DFT results

LaRh3Si2 (Imma), structure optimized with r2SCAN, axes chosen so that b > a > c by HSE06 + Boltzmann transport with a constant mean free path (remark: the same calculation in r2SCAN missed its lab check; so anisotropic that a polycrystal's value can lie far from the mean) → ordinary Hall effect (OHE) coefficient in a weak a-axis magnetic field at 295 K (negative for electrons) 8.36 ×10⁻¹⁰ m³/C, low-field ordinary Hall constant at 295 K for a field applied along the b direction (positive if hole-like) 29.3 ×10⁻¹⁰ m³/C, 295 K low-field ordinary Hall coefficient (B along c, electrons negative, holes positive) 29.5 ×10⁻¹⁰ m³/C, ordinary ⟨R_H⟩ (295 K, B → 0, orientation average) 22.4 ×10⁻¹⁰ m³/C
a 6-atom Rh cluster on TiN(111), with a full layer of O in the places of the next N, and H on one O in three, lowest heaped or upright form by r2SCAN+rVV10 (remark: the program warned about an electronic state; an idealized termination) → minimum intra-cluster Rh-Rh bond length 2.45 angstrom, shortest distance to a surface O atom 2.08 angstrom, Bader charge transfer from the cluster to the support (positive when the cluster loses electrons) 0.50 e, Hirshfeld-partitioned net spin moment on the supported cluster 8.5 μB, binding energy of the cluster to the surface, relative to the free cluster in the same frozen geometry (positive if bound) 3.60 eV
amorphous Al2O3 with 7.2 OH groups/nm², Si atom (in C3H9Si; bonded to 3 C, and to O of the surface) of reacted SiMe3Cl (split into C3H9Si (on O) and Cl (with no bond to the surface)), adsorbed at an areal density of 0.90/nm² by r2SCAN ΔSCF on r2SCAN+rVV10 geometries (remark: its lab check passed, but had no case like this; one small patch, and a learned potential made the glass; the surface is metastable, as it has a lower form; other products may be lower) → Si 2p3/2 core-level binding energy (CLBE, from the surface's pre-adsorption vacuum level, aligned to one measured peak) 105.68 eV
BH2F adsorbed on W(110) by optB88-vdW//rev-vdW-DF2 (remark: the same calculation in rev-vdW-DF2 missed its lab check) → E_ads (negative if bound) -2.05 eV, formation energy (gas-phase references: BH3, HF, H2) -3.50 eV
gas-phase reaction InMe2(acac) → InMe2 + acac, acac: acetylacetonato by a collision-limit estimate on CCSD(T)//PBE0-D3(BJ) (remark: not checked against measurements) → upper-limit estimate of log10(k_∞ / s⁻¹) at T = 200 °C -23.7, upper-limit estimate of log10(k_∞ / s⁻¹) at T = 300 °C -15.9, upper-limit estimate of log10(k_∞ / s⁻¹) at T = 400 °C -10.5
H_i in a-In-Ga-O (In:Ga = 3:1), realization no. 3 of the 180-atom cell by DD-PBE0 + transition-state theory with r2SCAN prefactors (remark: a learned potential made the glass; the activation energy is too high, to judge by measurements) → E_a(D) of the defect (q = +1, 100–400 °C) 1.19 eV, lg(D_0 / cm² s⁻¹), charge state +1, Arrhenius fit over 100–400 °C -1.3
regular O atom near the interface of amorphous Al2O3 on β-Ga2O3(-201), 2.6 Å into the amorphous Al2O3 from interface 2, total charge +1, reaction: O-H → H on another O, sought towards the channel's middle by HSE06 + transition-state theory with a kT/h prefactor (remark: one path at one site in one model; the products have a lower arrangement; not checked against measurements) → decadic logarithm of the ZPVE-corrected rate constant of the reverse reaction in s⁻¹ at 125 °C 4.1, decadic logarithm of the ZPVE-corrected rate constant of the reverse reaction in s⁻¹ at 400 °C 7.9
SiHN(CH3)2 adsorbed on the Ni/Si-terminated NiSi(111) surface by rev-vdW-DF2 (remark: this method missed its lab check) → formation energy referenced to gas-phase CH4, NH3, SiH4 and H2 0.02 eV
beta-Si3N4 (P63/m), N on Si's site, charge -2, C1 symmetry, local vibrational mode: the only one found about its light atoms, mainly a stretch of N-N, in a phonon gap by RPBE at r2SCAN's lattice (remark: its lab check passed, but had no case like this; the defect has a further local mode, which wasn't calculated) → wave number within the harmonic approximation 801 cm^-1
cubic In2O3, Ni dopant on an In site, 6-fold O-coordinated In site, mean distance 2.18 Å, total magnetic moment 0 μB for q = +1 and 1 μB for q = 0 by DD-r2SCAN (remark: a lower electronic state was found; such values missed their lab check) → 0 K emission peak width (FWHM) for capture of a CBM electron by the +1 charge state 0.50 eV
gas-phase dissociative ionization e⁻ + n-C3F7OCF=CF2 → CF3CF2CFOCFCF2⁺ + F + 2 e⁻, parent molecule: perfluoro(propyl vinyl ether) by r2SCAN-D4//ωB97X-D3(BJ) → thermodynamic threshold energy at 0 K 12.96 eV
geminal-silanol-terminated α-quartz SiO2(0001) (9.7 OH nm⁻²), etch step (*O)2SiF2 + HCl(g) + H2O(g) → (*O)SiClF2 + *OH + H2O(g) (HCl breaking the Si-O back bond, with H2O as the proton's relay), supercell cross-section 1.44 nm² by RPBE//r2SCAN+rVV10 (remark: not checked against measurements; a better way to the gas may need less) → E_des of the gaseous product 0.07 eV
RuAl(110) with 4.0 Br per nm² on its terrace, etch step *AlBr + *Br → AlBr2(g) (the Al is an adatom, and takes Br from the terrace), 1.00 nm² cell by r2SCAN+rVV10 (remark: other bonds change too; r2SCAN+rVV10's magnetism here may be an artefact; the saddle may be that of another motion) → ZPE correction to the activation energy -0.01 eV
otherwise hydrogen-terminated Si(001) 2x1 surface with rebonded SB-type steps, reaction AsH2* + H* → AsH* + H2(g) (elimination from an adsorbed fragment; the group's H leaves with the other site's H) at two neighbouring rebonded atoms at a step's foot (Si-AsH2 and Si-H), periodic surface cell, 4.73 nm² by transition-state theory on r2SCAN+rVV10 (remark: not checked against measurements; a spin crossing wasn't calculated) → log10 of k in 1/s for the activated step at a temperature of 400 °C -1.1, log10 of k in 1/s for the activated step at a temperature of 600 °C 2.5, log10 of k in 1/s for the activated step at a temperature of 800 °C 4.8, log10 of k in 1/s for the activated step at a temperature of 1000 °C 6.3
a-InGaZnO4 obtained at a quenching rate of 3 K ps⁻¹, hydroxyl's H at interstitial H (charge +1) by HSE06 on r2SCAN geometries (remark: such values missed their lab check, which had only other elements; a learned potential made the glass; some sites include a lasting rearrangement of the glass) → size of the quadrupole coupling C_Q of ²H (mean over the 3 sites where its O is bonded to 1 In, 1 Ga and 1 Zn) 0.237 MHz, average absolute value of C_Q(²H) across the 3 O–H sites whose O has 1 In and 1 Zn bonded neighbors 0.243 MHz, average absolute value of C_Q(²H) across the 4 O–H sites whose O has 1 In and 2 Zn bonded neighbors 0.221 MHz
Mo(NH2)Cl3* decomposition to Mo(NH)Cl3* + H* over Mo/N-terminated β-Mo2N(001) by rev-vdW-DF2 → length of the breaking N-H bond in the transition state 1.44 angstrom, absolute value of the transition-state imaginary frequency, frozen slab 1341 cm^-1, transition-state net Bader charge of the adsorbate -1.31 e, ΔZPE‡ (forward) -0.22 eV
MeCpH adsorbed on Si-terminated PtSi(011) (axes b < a < c), MeCpH: 1-methylcyclopentadiene by optB88-vdW//rev-vdW-DF2 (remark: the same calculation in rev-vdW-DF2 missed its lab check on binding energies) → harmonic free energy of adsorption at 10 Pa and 200 °C -0.70 eV, harmonic free energy of adsorption at 10 Pa and 300 °C -0.41 eV, harmonic free energy of adsorption at 10 Pa and 400 °C -0.11 eV
bare C54-TiSi2(001), reaction MoO2Cl2 → MoOCl* + O* + Cl* (in which further bonds part too), 1.57 nm² cell by rev-vdW-DF2//r2SCAN+rVV10 (remark: not checked against measurements; other bonds change too; the slab has a lower form) → reaction energy before product desorption, relative to the separated reactants, with the surface annealed -5.68 eV
Mo((CH3)3CN)2(CH3NCH2)(N(CH3)2) adsorbed on Si-terminated Mo3Si(110) by rev-vdW-DF2 → d_min(Mo_ads-Mo_surf) 2.74 angstrom, nearest-neighbour Mo_ads–Si_surf distance 2.81 angstrom, nearest-neighbour C_ads–Mo_surf distance 2.23 angstrom, nearest-neighbour N_ads–Si_surf distance 1.81 angstrom, nearest-neighbour N_ads–Mo_surf distance 2.13 angstrom, length of the longest Mo-N bond within the adsorbed species 2.33 angstrom
gas-phase dissociative ionization e⁻ + MeNO2 → NO2⁺ + CH3 + 2 e⁻, parent molecule: nitromethane by CCSD(T)//ωB97X-D3(BJ) → thermodynamic threshold energy at 0 K 12.08 eV
Σ73 (11 -3 4)[11-2] symmetric tilt grain boundary in bcc Mo by DFT (PBEsol) (remark: not checked against measurements) → separation energy 4.82 J m-2
the gas-phase dissociative electron attachment e⁻ + GeH2(SiH3) → GeH2⁻ + SiH3 by B2GP-PLYP-D3(BJ)//ωB97X-D3(BJ) (remark: not checked against measurements) → thermodynamic threshold energy at 0 K 1.09 eV
I dissociation step SiIN(C(CH3)(NCH(CH3)2))(CH(CH3)2)(ad) → SiN(C(CH3)(NCH(CH3)2))(CH(CH3)2)(ad) + I(ad) on the Co/Si-terminated CoSi(100) slab by RPBE//rev-vdW-DF2 (remark: not checked against measurements) → reaction energy E_rxn, non-interacting separate adsorbates -0.22 eV
Rh adatom on freestanding N-doped divacancy graphene with 4 N atoms substituted at the vacancy edge by r2SCAN+rVV10 (remark: not checked against measurements; the atom falls into the opening, which then holds it; leaving the opening costs more) → permeation barrier across the sheet, referenced to the landing site 0.00 eV